Calculated properties

Calculations on NbVB2 in I41md with GAM (remark: doubtful: it includes the strain energy of another functional's geometry) yield a formation energy referenced to the I41/amd phases of VB and NbB of 58.61 meV/atom.